Within r2SCAN meta-GGA, a (310)-oriented surface of ZnBe$_{2}$S$_{3}$ (Cmc2$_{1}$) is found to have a surface energy per unit area of 0.58 J/m².
Within HSE06 with spin-orbit coupling where it matters, over all directions, ScGaO$_{3}$ (P6$_{3}$cm) is found to have an electron effective mass of 0.44 m₀.
Within r²SCAN+rVV10, Cu$_{5}$Sn$_{2}$Te$_{7}$ (C2) is found to have an average volume per atom of 27.6 A^3/atom.
Within HSEsol, Cu$_{2}$MoO$_{4}$ (I4$_{1}$/amd) is found to have a theoretical direct gap E$_{g}$^dir of 2.80 eV, a D$_{calc}$ of 4.60 g cm⁻³ and a ΔE vs. competing phases of 53 meV atom⁻¹.
Within HSE06 hybrid DFT, aluminium nitride (AlN) (F$\bar{4}$3m) is found to have a theoretical VBM–CBM gap of 4.56 eV. Experiment gives AlN (F-43m) a band gap of 5.4 eV (zincblende, 0 K).
CdAsP (C2) was studied in the study of doping limits (r²SCAN+rVV10, against HSE06's band edges), where its p-type pinning energy relative to the VBM equals 0.08 eV, its upper limit of the Fermi level under n-type doping, measured down from the CBM equals -0.33 eV and its doping limit (lesser of n-type and p-type) equals -0.33 eV.
A (011)-oriented surface of ZnSnAsP (I2$_{1}$2$_{1}$2$_{1}$) was studied in r2SCAN meta-GGA, where its surface energy per unit area equals 0.74 J/m².
Within r²SCAN+rVV10, Cd$_{4}$TeS$_{3}$ (R3m) is found to have an average volume per atom of 27.2 A^3/atom.